| Compound | Space group | System | Functional | Remark | Binding energy to the dislocation (positive if they attract, Fermi level 0.24 eV above the valence band) [eV] | Binding energy to the dislocation (positive if they attract, Fermi level 0.37 eV above the valence band) [eV] |
|---|---|---|---|---|---|---|
| gallium(III) arsenide | F4̄3m | Ge_As at the As core of the Lomer edge dislocation, Burgers vector 1/2⟨110⟩, line along ⟨110⟩, glide plane (001), core structure: 5/7 ring, one defect per 16.0 Å of line | r²SCAN | this method missed its lab check in Si; includes the potential of a charged line, which depends on the cell; the crystal between the cell's cores is strongly sheared | 0.74 | 0.74 |